Calculated properties

HSE06 predicts that a neutral Tl-site vacancy (VTl) (6-fold site) in Cs$_{2}$Tl$_{3}$Br$_{5}$ in C2/m (30-site supercell) has a theoretical widest gap in the density of states around E$_{F}$ of 3.588 eV and a theoretical energy gap between occupied and unoccupied states of 0.000 eV.
HSE06+D3 predicts that Sn2PtS4Se2 in Cm has a theoretical E$_{g}$ of 1.92 eV.